Computed values

## amorphous In-Zn oxide (In:Zn = 2:1), Zn atom (neighbours O at 1.89, 2.00, 2.23 and 2.30 Å; H at 1.74 Å; nearest metal In at 3.11 Å; 1.74 Å from the defect) at an O vacancy holding one H (charge +1; as H on metal; the missing O was bonded to 4 In and 1 Zn; nearest metals Zn at 2.1 Å, In at 2.3 Å, In at 2.3 Å, In at 2.5 Å and In at 2.7 Å)
r2SCAN meta-GGA results
remark: not checked against measurements; a learned potential made the glass; without the cell's charged background, about 0.2 eV higher per unit of positive charge; with the core hole its sign may differ
initial-state Zn 1s core-level shift (CLS) from the mean Zn binding energy in the defect-free film: 0.60 eV
Zn 1s BE shift (initial state only, same atom, defective minus pristine): 0.63 eV

## reaction Mo(PhEt)2* → Mo(PhEt)* + PhEt* on Mo(110) precovered with 9.1 NH per nm², 1.75 nm² cell, PhEt: ethylbenzene
rev-vdW-DF2 results
remark: this method missed its lab check on clean surfaces' barriers; the program warned about an electronic state; the layer has a lower arrangement that the search missed; the path may rise further; only an estimate, as no saddle converged
activation barrier relative to the adsorbed reactant: 1.64 eV